DFT results

orthorhombic Ni8 Pt1 [Immm, #71], (1 0 1) face | r²SCAN | work function φ 4.52 eV
rhombohedral La2 Mg2 Y1 [R-3m, #166], (10-14) face | r²SCAN | work function φ 3.24 eV
tetragonal As4 Li3 Mn4 [P-42m, #111], (0 0 1) face | r²SCAN | work function φ 4.02 eV
Cu7S3Cl4 [I-4m2], (001) surface | r²SCAN | work function φ 6.25 eV
cubic Cu1 Te3 [Im-3m, #229], (1 1 0) face | r2SCAN+rVV10 | work function φ 4.67 eV
orthorhombic S2 Sc3 Si1 [Immm, #71], (1 3 0) face | r²SCAN | work function φ 3.42 eV
monoclinic Mg2 Rh1 Si2 [C2/m, #12], (2 0 -1) face | r²SCAN | work function φ 3.44 eV
orthorhombic B5 Sc2 Ti1 [Cmcm, #63], (1 5 1) face | r²SCAN | work function φ 3.91 eV
tetragonal Co1 Cu6 Ga3 [P4/mmm, #123], (1 0 5) face | r²SCAN | work function φ 4.74 eV
PdPt7S8 [P-4], (120) surface | r²SCAN | work function φ 5.54 eV
hexagonal La3 Mg1 Sb5 [P63/mcm, #193], (0001) face | r²SCAN | work function φ 4.03 eV
TiSe [P-6m2], (11-20) surface | r2SCAN+D4 | work function φ 3.77 eV
cubic As1 Pd1 Zn1 [F-43m, #216], (1 0 0) face | r²SCAN | work function φ 4.72 eV
orthorhombic Ag1 Ir3 O8 [Cmmm, #65], (1 0 0) face | r²SCAN | work function φ 6.46 eV
cubic Ir1 Mo6 Si1 [Pm-3, #200], (3 1 2) face | PBEsol | work function φ 4.31 eV
tetragonal Ga1 Ir1 O6 Te1 [P42nm, #102], (1 1 0) face | r²SCAN | work function φ 6.20 eV